At the DFT (PBEsol) level, MgGeN2 (space group R-3m) shows a lowest zone-center optical phonon frequency (negative if imaginary) of 213.6 cm^-1, a mean electronic dielectric constant ε<sub>∞</sub> of 6.296, a direction-averaged CLTE at 300 K of 8.970 10⁻⁶/K, a basal-plane linear expansion coefficient α<sub>⊥</sub> at 300 K of 8.876 10⁻⁶/K, an α<sub>c</sub> at 300 K of 9.159 10⁻⁶/K and a thermodynamic Grüneisen parameter γ<sub>th</sub> at 300 K of 1.658. At the SevenNet-l3i5 (machine-learned potential) level, W2IrPt (space group Pmm2) shows a lowest zone-center optical phonon frequency (negative if imaginary) of 44.97 cm^-1. At the PET-OMat-S (machine-learned potential) level, KAsS<sub>2</sub> (space group R-3m) shows a lowest zone-center optical phonon frequency (negative if imaginary) of -48.54 cm^-1. According to DFT (PBE), 2H-SiC (space group P6<sub>3</sub>mc) has a lowest zone-center optical phonon frequency (negative if imaginary) of 261.7 cm^-1.